compound	space group	method	remark	result
Ag2GaBSe4	I-4	r2SCAN with spin–orbit coupling	-	intrinsic a-axis conductivity normalised by the relaxation time τ at 900 K 0.0029 ×10¹⁸ per Ω m s; intrinsic c-axis conductivity per unit relaxation time (σc/τ) at T = 900 K 0.0029 ×10¹⁸ per Ω m s
AgAlGeTe4	I-4, No. 82	HSE06 with spin–orbit coupling	-	intrinsic a-axis conductivity normalised by the relaxation time τ at 600 K 0.00045 ×10¹⁸ per Ω m s; intrinsic a-axis conductivity normalised by the relaxation time τ at 900 K 0.015 ×10¹⁸ per Ω m s; intrinsic c-axis conductivity per unit relaxation time (σc/τ) at T = 600 K 0.00048 ×10¹⁸ per Ω m s; intrinsic c-axis conductivity per unit relaxation time (σc/τ) at T = 900 K 0.017 ×10¹⁸ per Ω m s
Fe5B2P	I4/mcm, No. 140	r²SCAN	without LO-TO splitting	highest optical phonon frequency at Γ 687 cm^-1
ZnGa2Te2Se2	C2, No. 5	r2SCAN+rVV10 and r2SCAN	-	mean energy of the longitudinal polar phonons 27 meV